Computed values

With HSE06 hybrid DFT, we obtain for WTiSi [Pmmn] a computed VBM–CBM gap of 0.00 eV.

Calculations on GaB₄P₄Sb [I-4, No. 82] with HLE17 yield a computed smallest valence-to-conduction band gap at the same k-point of 2.361 eV.

Calculations on CaInFeF₆ [P312, No. 149] with DFT (PBEsol) yield a net spin moment of 0.56 μB/atom.

With MS2, we obtain for Li₇Zn [Fm-3m, No. 225] a formation energy from the elements of -0.01 eV atom⁻¹.